Simulation summary

| Crystal | Case | Functional | Remark | Result |
|---|---|---|---|---|
| β-Si3N4(10-10) with 4.5 NH2 and 4.5 NH per nm² | etch step (*N)SiF3 + HF(g) + NH3(g) → *NH + NH3(g) + SiF4(g) (HF breaking the last Si-N back bond, with NH3 as the proton's relay; once the site has reacted with 2 HF; the site also has a dative bond to *NH2), 1.32 nm² cell | HSE06-D3(BJ)//r2SCAN+rVV10 | not checked against measurements | total adsorption energy of the two co-adsorbed reactants (negative for exothermic adsorption) -1.49 eV; relative energy of the separated products (separated reactants = 0) -0.24 eV; reaction energy ΔE_r (free reactants to adsorbed products, desorption excluded) -1.88 eV; energy cost of releasing both volatile products from the surface into the gas phase 1.64 eV |
| hydroxylated (101) face of α-cristobalite (SiO₂) bearing 4.9 Q³ silanols per nm² | etch step (*NH)Si(CH3)3 + HF(g) + H2O(g) → *NH2 + H2O(g) + SiF(CH3)3(g) (HF breaking the last Si-N back bond, with H2O as the proton's relay), supercell cross-section 1.63 nm² | rev-vdW-DF2//r2SCAN+rVV10 | not checked against measurements; a proton is already shared or passed in the adsorbed state | total adsorption energy of the two co-adsorbed reactants (negative for exothermic adsorption) -1.52 eV |